- trigonal ordered AlAs0.5Sb0.5 in #156: DFT (PBEsol) electron effective mass m* 0.10 mₑ
- InGaAl2N4 in P-6m2: DFT (PBEsol) electron effective mass m* 0.17 mₑ
- monoclinic Sn2Ge2SSe3 in #6, -1.5% equibiaxial strain in (001): r²SCAN+rVV10 electron effective mass m* 0.22 mₑ
- tetragonal Pb2MnHgO4 in #123: DFT (PBE) (remark: doubtful: the gap is so narrow that the bands may be inverted) electron effective mass m* 0.43 mₑ
- tetragonal PbCaZr2O6 in #123: DFT (PBE) electron effective mass m* 0.63 mₑ
- BiSbTe3, 2D sheet: DFT (PBEsol) electron effective mass m* 0.09 mₑ
- rhombohedral ordered Ga0.4Al0.6As in #160, -1.5% equibiaxial strain in (10-10): DFT (PBE) electron effective mass m* 0.07 mₑ
- wurtzite CdSe in P63mc: DFT (LDA) electron effective mass m* 0.06 mₑ [measured: electron mass = 0.13 m_e (at Γ)]
- rhombohedral BaHfN2 in #160: DFT (PBEsol) electron effective mass m* 0.37 mₑ
- trigonal ordered K0.5Na0.5Cl in #164, biaxially strained by +1.5% in the (0001) plane, cell otherwise fixed: DFT (PBE) electron effective mass m* 0.43 mₑ
- orthorhombic HfZr2SiO8 in #38: PW91 electron effective mass m* 0.79 mₑ
- anti-CdCl2-type Cs2O, biaxially strained by -3.6% in the (0001) plane, cell otherwise fixed: MS2 electron effective mass m* 0.40 mₑ